DFT results

When La2Mg5Ag5 in Pmmm is calculated with r2SCAN, the formation energy per atom is -0.2 eV/atom. We ran r²SCAN+rVV10 on monoclinic K₃PmBi₂Se₆ in C2/m and found that its formation energy per atom is -1.3 eV/atom. When La2MgGe6 in C2/m is calculated with r2SCAN, the formation energy per atom is -0.6 eV/atom. When monoclinic Y₈IrIn₂ in C2/m is calculated with r2SCAN, the formation energy per atom is -0.4 eV/atom. We ran r²SCAN+rVV10 on C10H12Br10S8 in P-1 and found that its formation energy per atom is 0.0 eV/atom. When tetragonal Ca₂Ag₃GaAl₄ in P-4m2 is calculated with r2SCAN, the formation energy per atom is -0.3 eV/atom. When monoclinic Nb₂Rh₂Pd in C2/m is calculated with r2SCAN, the formation energy per atom is -0.4 eV/atom. We ran r2SCAN on Sr2Cu4GeSb3 in P-4m2 and found that its formation energy per atom is -0.5 eV/atom. We ran r²SCAN+U on monoclinic Mn₂Ge₂O₇ in C2/m and found that its formation energy per atom is -1.9 eV/atom. We ran r2SCAN on rhombohedral TlBi₂InO₆ in R3 and found that its formation energy per atom is -1.3 eV/atom. We ran r²SCAN+U on orthorhombic SrAc₃Fe₄O₁₂ in Amm2 and found that its formation energy per atom is -2.7 eV/atom. When tetragonal CdTh(AsO₄)₂ in I-4m2 is calculated with r2SCAN, the formation energy per atom is -2.1 eV/atom. We ran r2SCAN on tetragonal Ta₂Pt₉In in P4/mmm and found that its formation energy per atom is -0.6 eV/atom. We ran r²SCAN+rVV10 on monoclinic C₁₂H₁₀Hg in P2₁/c and found that its formation energy per atom is 0.1 eV/atom. When orthorhombic Ti₃Mn in Cmcm is calculated with r2SCAN, the formation energy per atom is 0.0 eV/atom. We ran r²SCAN+rVV10 on trigonal U₂H₂BrCl₃ in P3m1 and found that its formation energy per atom is -1.6 eV/atom. When monoclinic CoGa₂F₉ in C2/m is calculated with r²SCAN+U, the formation energy per atom is -2.6 eV/atom. When Ti8CuBi2 in C2/m is calculated with r2SCAN, the formation energy per atom is -0.1 eV/atom. When AcIClF in R3m is calculated with r²SCAN+rVV10, the formation energy per atom is -3.1 eV/atom. When orthorhombic YMo₃B₇ in Pnma is calculated with r2SCAN, the formation energy per atom is -0.6 eV/atom. We ran r2SCAN on orthorhombic ordered CoSb₀.₅As₀.₅ in Pmma and found that its formation energy per atom is 0.0 eV/atom. We ran r2SCAN on orthorhombic CoNi₃Si₂ in Ibam and found that its formation energy per atom is -0.4 eV/atom. We ran r²SCAN+rVV10 on triclinic C₆H₈N₁₀S₂Zn in P-1 and found that its formation energy per atom is 0.0 eV/atom. We ran r2SCAN on tetragonal MoCr₂Ge in P4₂/mmc and found that its formation energy per atom is 0.0 eV/atom. We ran r2SCAN on tetragonal ordered W₀.₈Mo₀.₂Cr in P4/mmm and found that its formation energy per atom is 0.2 eV/atom. We ran r²SCAN+rVV10 on trigonal RbNaPoCl₆ in P312 and found that its formation energy per atom is -1.5 eV/atom. We ran r2SCAN on monoclinic Sc₂Hf₅Zr₄ in C2/m and found that its formation energy per atom is 0.1 eV/atom. When C7H9NO in Pc is calculated with r²SCAN+rVV10, the formation energy per atom is -0.2 eV/atom. We ran r2SCAN on monoclinic Na₂PmHoS₄ in P2/m and found that its formation energy per atom is -2.1 eV/atom. We ran r2SCAN on RhTi2S4 in C2/m and found that its formation energy per atom is -1.3 eV/atom. We ran r2SCAN on Ta4Nb2W3 in P-3m1 and found that its formation energy per atom is -0.1 eV/atom. We ran r2SCAN on orthorhombic Mn₂CuSn₂ in Pmma and found that its formation energy per atom is 0.0 eV/atom.